First-principles data

[DFT-r2SCAN] platinum [Fm-3m], P trapped at a vacancy (remark: not checked against measurements; run without spin, though r2SCAN would give the crystal moments): log10 of the vacancy concentration per host atom required to trap 50% of the P at 100 °C = -16.5, log10 of the vacancy concentration per host atom required to trap 50% of the P at 400 °C = -9.9, log10 of the vacancy concentration per host atom required to trap 50% of the P at 800 °C = -6.9